Computed values

formula, system, theory, aluminum-27 nuclear quadrupole coupling eQV_zz/h [MHz], local spin population from Voronoi analysis [electrons]
2H-AlN, "Pt-on-Al substitution, charge 0, spin 3/2, about C3v symmetry, nucleus: Al with 4 N at 1.88 to 1.89 Å, 3.14 Å from the atom with the most spin, mean of 3 alike", PBEsol on HSE06 geometries, 2.41, 0.011